{"formula": "a (100) superlattice of rutile TiO2 and SnO2", "case": "2 and 1 cation planes in turn, stress-free, space group Pnn2, the ideal rutile cell's axes", "xc": "PBEsol", "remark": "not checked against measurements; the rutile cell can't hold a distortion that may lower it; functionals disagree on how polar it is; undoped rutile TiO2 comes out much too soft", "avg. Ti polar shift ∥ a [Å]": 0.000, "mean Ti polar displacement ⟨ub⟩ [Å]": 0.000, "polar displacement parallel to c averaged over titanium sites [Å]": 0.122}
{"formula": "perovskite SrTiO3 with 4 Ca for Sr in 8 formula units", "case": "one quasi-random cell, (001) film at -2% biaxial strain, space group P42mc, pseudocubic axes a ≤ b", "xc": "LDA", "remark": "not checked against measurements; the perovskite cell's tilts and polarity may come from its cation order; for one orientation of the dopants; omits the quantum motion that keeps real SrTiO3 non-polar; includes local shifts around the defects", "avg. Ti polar shift ∥ a [Å]": 0.000, "mean Ti polar displacement ⟨ub⟩ [Å]": 0.000, "polar displacement parallel to c averaged over titanium sites [Å]": 0.199}
{"formula": "TiO₂ (rutile)", "case": "(110) film at +2% biaxial strain, space group Ima2, the ideal rutile cell's axes a ≤ b", "xc": "r2SCAN+rVV10", "remark": "not checked against measurements; functionals disagree on how polar it is; undoped rutile TiO2 comes out much too soft", "avg. Ti polar shift ∥ a [Å]": 0.000, "mean Ti polar displacement ⟨ub⟩ [Å]": 0.000, "polar displacement parallel to c averaged over titanium sites [Å]": 0.012}
{"formula": "rutile-type TiO₂–ZrO₂ superlattice with (100) interfaces", "case": "1 and 1 cation planes in turn, stress-free, space group Cmc21, the ideal rutile cell's axes", "xc": "r2SCAN+rVV10", "remark": "not checked against measurements; undoped rutile TiO2 comes out much too soft", "avg. Ti polar shift ∥ a [Å]": 0.000, "mean Ti polar displacement ⟨ub⟩ [Å]": 0.000, "polar displacement parallel to c averaged over titanium sites [Å]": 0.231}